Calculated properties

## ScMo<sub>5</sub> (C2/m)
MACE-MPA-0 (machine-learned potential) results
lowest zone-center optical phonon frequency (negative if imaginary): 118.8 cm^-1

## NbCo<sub>3</sub>B<sub>2</sub> (P6/mmm)
HSE06 hybrid DFT results
lowest zone-center optical phonon frequency (negative if imaginary): 119.7 cm^-1

## NaAuTeSe<sub>2</sub> (C2/c)
PET-OMat-S+D3(BJ) (machine-learned potential) results
lowest zone-center optical phonon frequency (negative if imaginary): 36.47 cm^-1

## YInPb<sub>2</sub>O<sub>7</sub> (Imma)
DFT (PBEsol) results
lowest zone-center optical phonon frequency (negative if imaginary): 41.56 cm^-1

## C<sub>15</sub>Bi<sub>2</sub>O<sub>15</sub>W<sub>3</sub> (P-1), external pressure of 2 GPa
r2SCAN+rVV10 results
lowest zone-center optical phonon frequency (negative if imaginary): 18.59 cm^-1

## C4H4As8 (P21/c)
SevenNet-l3i5+D3(BJ) (machine-learned potential) results
remark: doubtful: it relaxed to a cell whose proportions differ from the given one's by over 8%
lowest zone-center optical phonon frequency (negative if imaginary): 21.42 cm^-1

## CoFe<sub>6</sub>Ni<sub>7</sub> (P4/mmm)
PET-OMat-S (machine-learned potential) results
lowest zone-center optical phonon frequency (negative if imaginary): 49.38 cm^-1

## C<sub>18</sub>H<sub>10</sub>O<sub>2</sub> (P2<sub>1</sub>/c)
rVV10 results
lowest zone-center optical phonon frequency (negative if imaginary): 26.40 cm^-1

## Nb<sub>2</sub>NiAl<sub>3</sub> (R-3m)
DFT-LDA results
lowest zone-center optical phonon frequency (negative if imaginary): 128.8 cm^-1

## WCu<sub>4</sub> (R-3m)
EAM (force field) results
lowest zone-center optical phonon frequency (negative if imaginary): 39.96 cm^-1

## La2CoFeSi4 (Amm2)
PET-OMat-S (machine-learned potential) results
lowest zone-center optical phonon frequency (negative if imaginary): 106.9 cm^-1

## Mg<sub>4</sub>ZrNbFe<sub>2</sub>Rh<sub>8</sub> (I4/mmm)
PET-OMat-S (machine-learned potential) results
lowest zone-center optical phonon frequency (negative if imaginary): 111.7 cm^-1

## sodium uranate(V) (Pm-3m)
SevenNet-l3i5 (machine-learned potential) results
lowest zone-center optical phonon frequency (negative if imaginary): -61.95 cm^-1

## Co4Mn3Fe (Im-3m)
MEAM (force field) results
lowest zone-center optical phonon frequency (negative if imaginary): -33.34 cm^-1

## Ni6In (R-3)
DFT (PBEsol) results
lowest zone-center optical phonon frequency (negative if imaginary): 48.04 cm^-1

## ordered Si<sub>0.5</sub>Ge<sub>0.5</sub> (P-6m2), (10-10) plane strained biaxially by -1.5%
r2SCAN meta-GGA results
lowest zone-center optical phonon frequency (negative if imaginary): 64.76 cm^-1